First-principles data

| compound | system | functional | remark | result |
|---|---|---|---|---|
| CoSi2 | (597) surface, fluorite structure, unreconstructed, terrace ending in a whole Si-Co-Si layer, vicinal to (111), lowest-energy edge termination in PBEsol at midway chemical potentials, whose least coordinated atom is Si with 5 neighbours, with 1 more Si atom per period than the crystal and its terraces would have | LDA on rescaled PBEsol geometries | not checked against measurements | WF 5.16 eV |
| amorphous In-Zn oxide (In:Zn = 1:2) | O atom (neighbours Zn at 1.97 Å (which has 4 O), Zn at 2.04 Å (4 O), Zn at 2.04 Å (4 O), In at 2.26 Å (5 O); 2.97 Å from the defect) at an O vacancy with one H 2.4 Å away (charge 0; as H on metal; the missing O was bonded to 2 In and 1 Zn; the metals nearest to the vacant site are In at 1.8 Å, Zn at 1.8 Å, In at 2.4 Å, In at 3.1 Å and Zn at 3.7 Å) | LAK on r²SCAN geometries | a learned potential made the glass; this form is never the stable one in HSE06 | local s spin magnetization inside the PAW sphere 0.005 electrons; p component of the local spin magnetization in the PAW sphere 0.076 electrons |
| breaking of the Si-O bond in a cluster model of SiO<sub>2</sub>, Si(OSiH<sub>3</sub>)F<sub>2</sub>-OSiH<sub>3</sub>, on reaction with HF<sub>2</sub>⁻ in the aqueous phase | 4 further explicit waters, etchant at 1 mol/L, associative path | ωB97M-V/C-PCM//B3LYP-D4 | this method missed its lab check | Gibbs free energy change from the separated reactants to the product complex at 25 °C -4.4 kJ mol⁻¹ |
| SiHBr3 adsorbed on Si-terminated Mo5Si3(110) | - | r²SCAN+rVV10//rev-vdW-DF2 | the same calculation in rev-vdW-DF2 missed its lab check on binding energies | harmonic Gibbs free energy of adsorption at 10 Pa and 200 °C 0.72 eV; harmonic Gibbs free energy of adsorption at 10 Pa and 300 °C 0.97 eV; harmonic Gibbs free energy of adsorption at 10 Pa and 400 °C 1.22 eV |
| zinc-blende SiC | point defect Cu<sub>Si</sub>, 3C polytype, charge 0, spin 3/2, about Td symmetry, nucleus: Cu with 4 C at 2.01 Å, part of the defect and with the most spin | DD-PBE0 on HSE06 geometries | transition-metal guests' couplings missed their lab check; the orbital term is left out, and may be large | dipolar ⁶³Cu hyperfine coupling A<sub>dip</sub> (A∥ = A<sub>iso</sub> + 2A_dip) 0.00 MHz |
| splitting of surface-bound NiCl<sub>2</sub> into adsorbed NiCl and one chlorine adatom on the silicon-terminated (111) face of NiSi<sub>2</sub> precovered with 7.8 hydrogen atoms per square nanometer | 1.15 nm² cell | harmonic transition-state theory on RPBE//rev-vdW-DF2 | the layer rearranges into a higher form than its reference, and a lower one may exist | log10 of the reactive sticking coefficient at 300 °C, neglecting site blocking by the layer 0.0 |
| silanol-terminated alpha-cristobalite SiO<sub>2</sub> (101) surface, 4.9 OH nm⁻², all single silanols | etch step (*NH)2(*O)SiF + HF(g) + NH3(g) → (*NH)(*O)SiF2···*NH2 + NH3(g) (HF adding across the Si-N back bond, with NH3 as the proton's relay; NH in place of two of the site's O neighbours), 1.63 nm² cell | RPBE//r²SCAN+rVV10 | r2SCAN+rVV10 missed its lab check on barriers; a higher saddle may lie on the way; the saddle covers only a later part of the step | barrier height measured from the adsorbed state 0.68 eV; relative energy of the transition state, with the separated reactants as zero -0.16 eV; effective activation energy E<sub>a</sub>,eff (largest uphill climb from any state to a later one, desorption included) 0.86 eV |
| reaction CHCHC* → CHC* + CH* on Ru/Si-terminated CsCl-type RuSi(110) precovered with 14.4 Si per nm² | 0.97 nm² cell | optB88-vdW//rev-vdW-DF2 | the same calculation in rev-vdW-DF2 missed its lab check on clean surfaces' barriers; the barrier may be far too high, as the path may not begin at the reactant's lowest pose; the surface itself rearranges | intrinsic activation energy of the surface step, from the adsorbed reactant 2.03 eV; transition-state energy relative to that on the clean surface, both referenced to the gas phase 0.06 eV |
| subsurface interstitial F under the Mo/Si-terminated tetragonal MoSi2(110) surface | the most weakly bound atom of an adsorbed layer of 9.3 F atoms/nm² (5 per cell), with the others left on the surface, most stable site 2.15 to 4.3 Å deep | r²SCAN+rVV10 on rescaled rev-vdW-DF2 geometries | the same calculation in rev-vdW-DF2 missed its lab check on pure metals; metastable, as a structure with a displaced host atom lies lower; reference state: metastable, as a structure with a displaced host atom lies lower | ΔE vs. F(ads) 4.88 eV |
| Ir substituting for one Al atom at a depth of 4.2 Å in Al/Ru-terminated RuAl(110) | - | BEEF-vdW on rescaled rev-vdW-DF2 geometries | the same calculation in rev-vdW-DF2 missed its lab check on pure metals | substitution energy of Ir for Al relative to bulk Ir and bulk Al 2.10 eV |
| AlEt3 adsorbed on aminated monoclinic HfO2(001), with 3.8 bridging NH2 and 3.8 bridging OH per nm² | coverage 0.95 per nm², intact | r²SCAN+rVV10 | not checked against measurements; counts from the monomer, though the vapour can be largely dimers; the surface is metastable, as it has a lower form | electronic adsorption energy ΔE<sub>ads</sub>, exothermic negative -1.82 eV |
| wurtzite AlN | point defect Ru<sub>Al</sub>, charge -1, spin 1, about C3v symmetry, nucleus: N with 3 Al at 1.82 to 1.85 Å and 1 Ru at 2.12 Å, 2.12 Å from the atom with the most spin, mean of 3 alike | DFT-HSE06 | the ground state is unsure | principal component of A(¹⁴N) with the smallest absolute value 0.81 MHz; principal component of A(¹⁴N) with the second-largest magnitude 4.71 MHz; largest-magnitude principal component of the nitrogen-14 hyperfine interaction 5.16 MHz; part of the ¹⁴N hyperfine constant a<sub>iso</sub> due to core-electron spin polarization -1.91 MHz |
| amorphous Ga-Zn oxide (Ga:Zn = 5:1) | O atom (bonded to 3 Ga; 2.79 Å from the defect) at an O vacancy holding one H (charge +1; as H on metal; the missing O was bonded to 3 Ga; nearest metals Ga at 1.6 Å, Ga at 1.9 Å, Ga at 2.3 Å, Ga at 3.2 Å and Ga at 3.6 Å) | DFT-r2SCAN | such values missed their lab check; a learned potential made the glass; includes a lasting rearrangement of the glass | ¹⁷O C_Q 5.81 MHz; η<sub>Q</sub> 0.33 |
| reaction of SnClF<sub>3</sub> with HF to form SnF<sub>4</sub> and HCl in the gas phase | - | ωB97M-V//ωB97X-D3(BJ) | - | Eckart tunneling coefficient of the highest-lying transition state at 100 °C 1.3; Eckart tunneling coefficient of the highest-lying transition state at 200 °C 1.2; Eckart tunneling coefficient of the highest-lying transition state at 300 °C 1.1; Eckart tunneling coefficient of the highest-lying transition state at 400 °C 1.1 |
| amorphous-phase TeO<sub>2</sub> | reaction Te-O + NH3 → Te-NH2 + H-O of one molecule with one Te-O bond, at one 1.99 Å bond picked as typical, with the attacked Te bonded to 4 O, and the leaving O to 2 Te at an angle of 126° to the bond | r²SCAN+rVV10 | this method missed its lab check on reaction energies; a learned potential made the glass; other bonds change too | ΔG of reaction at 25 °C, 1 bar per gas 1.45 eV; ΔG of reaction at 400 °C, 1 bar per gas 2.10 eV; ΔG of reaction at 900 °C, 1 bar per gas 2.91 eV |
| anatase TiO<sub>2</sub>(001), initially bare, in which S has replaced 5.5 O nm⁻² | 1.28 nm² cell | r²SCAN+rVV10 | the starting surface has a lower form | mean Bader charge of added S bonded to 2 Ti -0.90 e; ⟨d(S–Ti)⟩ for added S bonded to 2 Ti 2.312 angstrom |